Formula  Symmetry  Case  Functional  Remark  Result
NSSc$_{2}$  P6$_{3}$/mmc  -  PET-MAD-S 1.6 (machine-learned potential)  -  C$_{44}$ 116.7 GPa; Poisson's ratio (Hill) 0.177; longitudinal acoustic velocity (polycrystalline average) 8.518 km s⁻¹; transverse elastic wave velocity in the polycrystal 5.338 km s⁻¹; Θ$_{D}$ (elastic) 722.2 K
SnGeTe2  -  S substituting for Te (5-fold site) in a sheet, 1 in 18  r2SCAN  -  computed width of the largest electronic gap close to E$_{F}$ 1.132 eV; computed HOMO-LUMO gap 1.132 eV
Hf2Ta2C3  C2/m  -  rev-vdW-DF2  -  density of states within about 0.2 eV of the Fermi energy 0.284 states/eV per atom
Ge$_{2}$HfSi$_{6}$Ti$_{3}$  C2  As replacing Ge (10-fold site), 1 of 6 replaced  SOGGA11  doubtful: it includes the strain energy of another functional's geometry  substitutional energy -0.45 eV
MgCdTe2  Cm  (010) surface, 11.4 Å film  HSE06  -  computed bandgap 2.67 eV
M'-type yttrium tantalate  -  Ca replacing Y, 1 of 4 replaced  r2SCAN  -  substitutional energy 4.54 eV
VZn8  I4/mmm  -  r2SCAN  -  total magnetic moment per atom 0.23 μB/atom
B$_{4}$La$_{2}$Rh$_{5}$  Fmmm  Pt replacing Rh (site 1 of 3), 1 of 15 replaced  r2SCAN+rVV10  -  density of states within about 0.4 eV of the Fermi energy 0.357 states/eV per atom
IrNaS$_{2}$(10-10)  P-3m1  thickness t = 15.7 Å  r2SCAN  -  E$_{surf}$ 0.92 J/m2
YPd6Zn5  -  (010) film, about 12 Å thick ({110} on the underlying tetragonal axes)  MS1  -  density of states within about 0.2 eV of the Fermi energy 0.391 states/eV per atom
InGa2P3  C2  (100) surface, 17.7 Å film  HSE06  -  CBM depth below vacuum 3.78 eV
Hf$_{3}$S$_{2}$Se$_{6}$Zr  P3m1  neutral Se vacancy (site 6 of 6), supercell size: 36 atoms, reference: pure elements  PBEsol  doubtful: it includes the strain energy of another functional's geometry  E$_{form}$ 2.83 eV
AsB$_{5}$P$_{2}$Sb$_{2}$(010)  Imm2  thickness t = 3.4 Å  r2SCAN+SOC  -  computed lowest direct band-gap energy E$_{dir}$ 1.283 eV
Au$_{3}$HfHgLi  Cm  -  HSE06  doubtful: the cell and its end members may not have kept one structure  ΔE$_{mix}$ vs. C2/m HfAu$_{4}$Hg and C2/m HfLi$_{4}$Hg -137.5 meV per atom
D019 InNi$_{3}$  -  Ag replacing Ni, 16.7% Ag doping  LDA  doubtful  density of states within about 0.4 eV of the Fermi energy 1.049 states/eV per atom; total spin moment m$_{s}$ of the cell 0.000 μ_B
FeRh5Ga4  P4/mmm  -  r2SCAN+rVV10  doubtful: it includes the strain energy of another functional's geometry  enthalpy of formation -0.65 eV per atom
HfTiNi8  P4/m  -  WC  -  computed bandgap 0.00 eV
AuNi$_{3}$Zn$_{2}$  P4/mmm  -  PBEsol  -  enthalpy of formation -0.16 eV per atom
AsCaHMn(100)  P4/nmm  thickness t = 3.8 Å  HSE06  -  work function 3.49 eV
rock-salt cerium monoxide  -  neutral H interstitial, supercell of 32 atoms, under cerium-rich conditions  PBEsol  -  E$_{form}$ 0.45 eV
Mg$_{4}$O$_{3}$Se  Pm-3m  -  vdW-DF2  -  cell volume per atom 13.2 Å³ per atom
Cu$_{6}$PtZn  P4/mmm  neutral Cu vacancy (site 1 of 2), supercell size: 32 atoms, reference: pure elements  r2SCAN+SOC  -  E$_{form}$ 1.08 eV
AlRhRuTi(110)  F-43m  thickness t = 4.3 Å  r2SCAN+rVV10  -  work function 4.72 eV
ZrBrCl  -  Se substituting for Cl in a sheet, 25% Se  PBEsol  -  thickness excluding van der Waals radii 3.729 Å; doped-site bond distance d$_{avg}$, averaged over the 3 nearest neighbours 2.633 Å; relative variation of the area per atom 4.149 %
K2MnF5  P4/mmm  -  HSE06  not the ground state  enthalpy of formation -2.88 eV per atom
Mg2Y3ScPd6  I4mm  -  r2SCAN  -  density of states within about 0.4 eV of the Fermi energy 0.466 states/eV per atom; VRH shear modulus G 34.27 GPa; Hill Young's modulus E$_{H}$ 92.26 GPa; ΔE$_{mix}$ vs. P4/mmm MgSc$_{2}$Pd$_{3}$ and P4/mmm MgY$_{2}$Pd$_{3}$ 10.48 meV per atom; Poisson's ratio (Hill) 0.346; longitudinal acoustic velocity (polycrystalline average) 4.476 km s⁻¹
Sr3PdP4  Immm  (010) surface, 13.6 Å film  r2SCAN  -  density of states within about 0.2 eV of the Fermi energy 0.361 states/eV per atom
MgY3Pd2CuAl2  Amm2  (010) surface, 18.5 Å film  r2SCAN  -  density of states within about 0.2 eV of the Fermi energy 0.631 states/eV per atom
Ge$_{2}$PtRh  Pmn2$_{1}$  Ru replacing Rh, 1 of 8 replaced  HSE12s  -  density of states within about 0.4 eV of the Fermi energy 0.152 states/eV per atom
Ga$_{2}$Y$_{3}$Zn  P-3m1  neutral Y vacancy (next to 5 Ga and 3 Zn), 36-atom supercell  HSE12s  -  density of states within about 0.4 eV of the Fermi energy 0.509 states/eV per atom
PdAu2Cu2Zn2  C2/m  (001) surface, 18.8 Å film  r2SCAN  -  work function 4.58 eV
LiRuSiTa(110)  F-43m  thickness t = 19.1 Å  r2SCAN-L  doubtful: it includes the strain energy of another functional's geometry  E$_{surf}$ 2.11 J/m2